DFT results

Compound	Functional	Remark	Result
C diffusion along the (11-22)[1-100] symmetric tilt grain boundary in hcp Ru	GGA-PBEsol	the same calculation in r2SCAN missed its lab check	Q along [1-100] (formation + migration) 2.06 eV; Q along [11-2-3] (formation + migration) 1.81 eV; activation energy difference relative to bulk diffusion, along the easiest direction 0.23 eV; lowest grain-boundary diffusion activation energy relative to bulk, including the segregation energy -0.75 eV
fluorine grain-boundary diffusion along the CSL Σ5 (210)[001] symmetric tilt boundary in face-centred cubic rhodium	RPBE	the same calculation in r2SCAN missed its lab check	Q along [001] (formation + migration) 0.64 eV; Q along [1-20] (formation + migration) 1.09 eV; activation energy difference relative to bulk diffusion, along the easiest direction -1.68 eV; lowest grain-boundary diffusion activation energy relative to bulk, including the segregation energy -2.91 eV